Simulation summary

Compound, Space group, Method, Enthalpy of formation [eV atom⁻¹]
SnTa2Hf2, "R-3m, No. 166", DFT-r2SCAN, 0.01
AlFe8Sc3, "P3m1, No. 156", DFT-r2SCAN, -0.14